Q: What does r²SCAN give for BaYb3O4 (I4/mmm)?
A: The mass density is 9.56 g cm⁻³, the energy relative to competing phases is 151 meV atom⁻¹ and the cohesive energy is 5.36 eV/atom.

Q: What does r2SCAN+U+rVV10 give for SrCaFe2O4 (P4/mmm)?
A: The formation energy per atom is -2.3 eV/atom.

Q: What does r²SCAN give for LiBC2O4F2 (Cmcm)?
A: The net spin moment is 0.0 μB/atom.

Q: What does r2SCAN+rVV10 give for MnPtTe2S (P-3m1)?
A: The formation energy per atom is -0.7 eV/atom.

Task: estimate the r²SCAN result for CeRhPt2 (P4/mmm).
Answer: volume per atom 17 Å^3/atom

Task: estimate the r2SCAN+rVV10 result for LiYbBi (Pnma).
Answer: net spin moment 0.0 μB/atom

Q: What does a learned potential, Reuss's bound at 300 K, on a structure that the potential relaxed and DFT didn't give for Ce2Ir2O7 (Fd-3m)?
A: The MLFF Reuss bound on the bulk modulus at T = 300 K is 193.6 GPa.

Q: What does r²SCAN give for Sr2Bi2MnO6 (Imm2)?
A: The formation energy per atom is -2.1 eV/atom.

Q: What does r²SCAN give for Y2Fe3Ni (R-3m)?
A: The largest local moment is 2.67 μB, the saturation magnetisation μ_0M_s is 0.74 T, the unsigned degree of spin polarisation at E_F is 52 % and the energy of the lowest non-ferromagnetic order relative to the ferromagnetic state is 73 meV per magnetic atom.

Q: What does r2SCAN+rVV10 give for VO(PO4) (P4/nmm)?
A: The net spin moment is 0.0 μB/atom.

Task: estimate the r²SCAN result for Ru2SiAs (Pmn21).
Answer: net spin moment 0.0 μB/atom

Task: estimate the PBE0 result for Rb2LiTlF6 (Fm-3m).
Answer: calculated minimum vertical gap between the valence and conduction bands 6.33 eV, mass density 5.24 g cm⁻³ and energy relative to competing phases 7 meV atom⁻¹

Task: estimate the r²SCAN result for Tl4MnS3 (P3m1).
Answer: mass density 6.79 g cm⁻³, energy relative to competing phases 30 meV atom⁻¹ and cohesive energy 3.13 eV/atom

Q: What does r²SCAN give for MnNiP (Pnma)?
A: The volume per atom is 12 Å^3/atom.

Task: estimate the r2SCAN+rVV10 result for Cs2PtI4Cl2 (I4/mmm).
Answer: mass density 5.13 g cm⁻³ and cohesive energy 2.94 eV/atom

Task: estimate the r2SCAN+D4 result for OH2I2 (Cm).
Answer: calculated bandgap energy 1.9 eV

Q: What does HSE give for Cs2NaTlF6 (Fm-3m)?
A: The calculated bandgap energy is 5.7 eV.

Q: What does r²SCAN give for RbNa2Mo3As3 (P21/m) (NSP calculation)?
A: The shear modulus is 16 GPa and the modulus of elasticity is 43 GPa.

Task: estimate the r²SCAN result for CoGaV3Se8 (R3m).
Answer: mass density 5.65 g cm⁻³, energy relative to competing phases 1 meV atom⁻¹ and cohesive energy 4.01 eV/atom

Task: estimate the r2SCAN+rVV10 result for Li2SnN2 (P-3m1).
Answer: net spin moment 0.0 μB/atom

Task: estimate the r²SCAN result for Ba2NiGe3 (P6/mmm).
Answer: bulk modulus K 54 GPa

Task: estimate the r2SCAN+U result for FeAl2CrO6 (Pc).
Answer: mass density 4.65 g cm⁻³ and energy relative to competing phases 26 meV atom⁻¹

Task: estimate the r²SCAN result for ScPd2Al3 (P6/mmm).
Answer: volume per atom 17 Å^3/atom

Task: estimate the r²SCAN result for ReO(PO4) (P-1).
Answer: net spin moment 0.0 μB/atom